We ran PBEsol on ordered Cd₀.₂Zn₀.₈S₀.₄Se₀.₆ [I4̄m2, #119] and found that its volume is 22.1 Å³/atom.
We ran HSE06 on As2 Mg1 O8 Sn1 [C2/m, #12] and found that its mean distance from the As site to its 4 nearest neighbours is 1.693 Å.
When Nb1 Pt1 Sn1 Te6 [R3, #146] (-2% biaxial strain in the (0001) plane) is calculated with r2SCAN+rVV10, the lattice constant a is 7.054 Å, the lattice constant c is 18.07 Å, the density is 7.497 g/cm³, the mean distance to the nearest neighbour is 2.741 Å, the shortest distance from Nb to its first shell of neighbours is 2.768 Å and the longest distance from Nb to its first shell of neighbours is 2.792 Å.
When Lu3 Ni2 Pd1 [P4/mmm, #123] (+1% biaxial strain in the (100) plane) is calculated with PBEsol, the density of states within about 0.2 eV of the Fermi level is 0.611 states/eV per atom, the energy relative to the unstrained cell is 1.723 meV/atom and the mean in-plane stress, positive in tension is 1.728 GPa.
When Cd2 Ga1 Zr1 [I4/mmm, #139] is calculated with MS1, the density of states within about 0.2 eV of the Fermi level is 0.765 states/eV per atom and the mean Fermi velocity is 4.657 10⁵ m/s.
Experimentally, Co (Fm-3m) has a saturation moment per atom of 1.753 μB (fcc, 0 K). When beta-cobalt is calculated with HSE06, the magnetic moment is 1.82 μB/atom.
When In3Au2P5 [P4/mmm] is calculated with PBEsol, the formation energy is 0.14 eV/atom.
We ran M05-2X on B1 Cu1 S1 Se1 [Cc, #9] (at 4 GPa) and found that its calculated smallest direct gap is 4.729 eV.